Simulation summary

Pd$_{8}$Ge (I4/mmm, no. 139) was studied in GFN1-xTB (tight binding) (remark: doubtful: it relaxed to a cell whose proportions differ from the given one's by over 8%), where its c$_{44}$ equals 39.89 GPa, its VRH Poisson's ratio equals 0.440, its longitudinal sound velocity v$_{l}$ (polycrystalline) equals 3.798 km s⁻¹, its isotropic aggregate V$_{S}$ equals 1.240 km s⁻¹ and its Debye temperature Θ$_{D}$ from the average sound velocity equals 169.0 K.

Within PET-OMat-S (machine-learned potential), Pt$_{2}$Cu$_{2}$Ga (R$\bar{3}$m, no. 166) is found to have a c$_{44}$ of 28.47 GPa, a VRH Poisson's ratio of 0.359, a longitudinal sound velocity v$_{l}$ (polycrystalline) of 3.942 km s⁻¹, an isotropic aggregate V$_{S}$ of 1.850 km s⁻¹ and a Debye temperature Θ$_{D}$ from the average sound velocity of 255.8 K.

Within SevenNet-0 (machine-learned potential), RbBiSTe (R3m, no. 160) is found to have a c$_{44}$ of 12.83 GPa, a VRH Poisson's ratio of 0.329, a longitudinal sound velocity v$_{l}$ (polycrystalline) of 2.742 km s⁻¹, an isotropic aggregate V$_{S}$ of 1.384 km s⁻¹ and a Debye temperature Θ$_{D}$ from the average sound velocity of 141.7 K.

Within SevenNet-l3i5 (machine-learned potential), InGaF6 (R-3) is found to have a c$_{44}$ of 44.61 GPa, a VRH Poisson's ratio of 0.099, a longitudinal sound velocity v$_{l}$ (polycrystalline) of 3.934 km s⁻¹, an isotropic aggregate V$_{S}$ of 2.624 km s⁻¹ and a Debye temperature Θ$_{D}$ from the average sound velocity of 353.0 K.

Within PET-MAD-S 1.6 (machine-learned potential), BaAgCuSb$_{2}$ (P4/nmm, no. 129) is found to have a c$_{44}$ of 36.50 GPa, a VRH Poisson's ratio of 0.293, a longitudinal sound velocity v$_{l}$ (polycrystalline) of 3.612 km s⁻¹, an isotropic aggregate V$_{S}$ of 1.953 km s⁻¹ and a Debye temperature Θ$_{D}$ from the average sound velocity of 221.7 K.

Zr$_{8}$NiRuGa$_{2}$ (P422, no. 89) was studied in r²SCAN, where its c$_{44}$ equals 15.47 GPa, its VRH Poisson's ratio equals 0.409, its longitudinal sound velocity v$_{l}$ (polycrystalline) equals 4.490 km s⁻¹, its isotropic aggregate V$_{S}$ equals 1.758 km s⁻¹ and its Debye temperature Θ$_{D}$ from the average sound velocity equals 219.1 K.

Within PET-MAD-S 1.6+D3(BJ) (machine-learned potential), BeZn3S2Se2 (R3m) is found to have a c$_{44}$ of 32.43 GPa, a VRH Poisson's ratio of 0.286, a longitudinal sound velocity v$_{l}$ (polycrystalline) of 5.177 km s⁻¹, an isotropic aggregate V$_{S}$ of 2.836 km s⁻¹ and a Debye temperature Θ$_{D}$ from the average sound velocity of 350.2 K.

ordered Ga$_{0.25}$Al$_{0.75}$Sb$_{0.25}$As$_{0.75}$ (P3m1, no. 156) was studied in GGA-PBEsol, where its c$_{44}$ equals 28.19 GPa, its VRH Poisson's ratio equals 0.274, its empirical-model Hv equals 5.208 GPa, its longitudinal sound velocity v$_{l}$ (polycrystalline) equals 5.119 km s⁻¹, its isotropic aggregate V$_{S}$ equals 2.856 km s⁻¹ and its Debye temperature Θ$_{D}$ from the average sound velocity equals 326.4 K.